4H-SiC, Be substituting for C, 4H, C(k) site, q = -2, defect concentration 1×10²⁰ cm⁻³, free-carrier scattering neglected by PBEsol (partly with r2SCAN force constants) + T-matrix and Boltzmann transport (remark: the same calculation in r2SCAN missed its lab check on dopants that give free carriers; the defect's scattering is probably a little low; the change in the bonds probably reaches beyond the atoms calculated) -> average defect scattering rate of 2 THz phonons from the force-constant difference alone 0.21 ns⁻¹, average defect scattering rate of 3 THz phonons from the force-constant difference alone 1.1 ns⁻¹, average defect scattering rate of 4 THz phonons from the force-constant difference alone 4.0 ns⁻¹, average defect scattering rate of 6 THz phonons from the force-constant difference alone 45 ns⁻¹, average defect scattering rate of 8 THz phonons from the force-constant difference alone 140 ns⁻¹, average defect scattering rate of 12 THz phonons from the force-constant difference alone 110 ns⁻¹